According to LDA, trigonal AlGaAsN [No. 156] has a cell volume per atom of 16.2 A^3/atom.